Hf4Zr3C2N5 in Cm, monoclinic, S_C (next to 3 Hf and 3 Zr), 1 out of 6 | DFT-PBEsol | energy of substitution: -0.17 eV
LaNb2Al4 in I4/mmm | hybrid DFT (HSE06) | DOS near EF (about ±0.2 eV): 0.621 states/eV per atom
FeRhNi2 in I4/mmm, tetragonal | DFT (r2SCAN) | polycrystalline longitudinal elastic wave velocity vl: 6.007 km s⁻¹ | aggregate shear-wave velocity VS: 3.170 km s⁻¹ | Debye temperature from elastic constants: 462.6 K
Y2FeGa6 in Fm-3m, cubic, (111) face, 9.9 Å slab | hybrid DFT (HSE06) | E_vac − EF: 4.32 eV
Li2CaAg2As2 in R-3m, (10-11) surface, 3.7 Å film | DFT (r2SCAN) | E_vac − EF: 3.45 eV
TiNb2Ru3 in P-3m1, trigonal, (11-20) face, 6.6 Å slab | r²SCAN+SOC | DOS near EF (about ±0.2 eV): 0.696 states/eV per atom
Ba2Ga3Sn5 in P-4m2, tetragonal, V_Ba^{0}, 30-atom simulation cell | rev-vdW-DF2 | DOS near EF (about ±0.4 eV): 0.438 states/eV per atom
Ta4Mo5 in I4/mmm, tetragonal, (110) face, 20.3 Å slab | r²SCAN+SOC | E_vac − EF: 4.71 eV